Formula	Space group	System	Functional	Electron band mass [m₀]
NaAu₃HfTe₄	P4̄3m	(001) in-plane biaxial strain of +2.4%	TPSS	0.13
CBrN	Imm2	-	TASK	0.96